First-principles data

Task: estimate the PBEsol result for the band of the symmetric C-H stretch of CH3 bonded to N (3 modes per cell) at the reacting site before the step N-Hf(NH2)(NMe2)2* + NH3 → N-Hf(NH2)2(NMe2)* + HNMe2 (earlier: Hf(NMe2)4 binds at N-H and loses NMe2 as HNMe2, then NH3 replaces the grafted group's NMe2 with NH2, releasing HNMe2) on β-Si3N4(0001) functionalized with NH2 at 6.0/nm² and NH at 6.0/nm² (1.5 nm² surface cell) (remark: such values missed their lab check in r2SCAN+rVV10).
Answer: mean harmonic wavenumber weighted by IR intensity 2835 cm-1

Task: estimate the RPBE at r2SCAN's lattice result for a Sc-for-Si substitution adjacent to O in an interstitial position in 4H-SiC (P6_3mc) (4H polytype, charge -1, Cs symmetry, local vibrational mode: the highest of 3, an asymmetric C-O-Si stretch).
Answer: harmonic vibrational frequency 1195 cm-1